DFT results

r2SCAN shifted to the HSE06 gap predicts that K₂PbRh₂O₆ (C2/m) has an index of refraction at 589 nm for light polarized perpendicular to the ab-plane of 2.04, a refractive index na at 589 nm of 2.91 and a refractive index nb at 589 nm of 2.94.